| Crystal | Case | Method | Maximum C–Ti–H valence angle [°] |
|---|---|---|---|
| gaseous TiH(iPr)3 | name: hydridotriisopropyltitanium | ωB97X-D3(BJ) | 113 |